Simulation summary

| Crystal | System | Theory | Remark | Result |
|---|---|---|---|---|
| an O vacancy with added H near the interface of amorphous Al2O3 on amorphous InGaZnO4 | 5.1 Å into the amorphous Al2O3 from interface 2 | HISS | one site in one model; includes a wider rearrangement of the stack; a lower structure may be missing; the passivant doesn't stay bonded at the defect; its depth differs with its charge; not checked against measurements | ΔE_pass relative to H2 molecules, E_F at mid-gap of a-InGaZnO4 (negative = exothermic) -1.78 eV |
| C15 HfMo2 | r2SCAN structure | HSE06 + Boltzmann transport with a constant mean free path | the same calculation in r2SCAN missed its lab check | normal Hall coefficient at 295 K (low field, negative for n-type conduction) -0.252 ×10⁻¹⁰ m³/C |
| two-atom system of uncharged Mn and Re in free space | lowest electronic state found, relative to the separate atoms | scalar-relativistic CCSD(T) | not checked against measurements; lacks spin-orbit coupling, which matters here | interatomic potential at 1.1 Å 76.84 eV; interatomic potential at 1.2 Å 44.80 eV; interatomic potential at 1.3 Å 25.74 eV; interatomic potential at 1.4 Å 14.49 eV; interatomic potential at 1.5 Å 8.242 eV; interatomic potential at 1.8 Å 2.123 eV |
| the gas-phase reaction Hf(NMe2)4 + H2O → Hf(NMe2)3(OH) + HNMe2 | - | ωB97M(2)//PBE0-D3(BJ) | not checked against measurements; the reactants first form a complex; the barrier from the reactants' complex may be much higher | single-step enthalpy of the transition state relative to separated reactants at 298 K -25.9 kJ mol⁻¹ |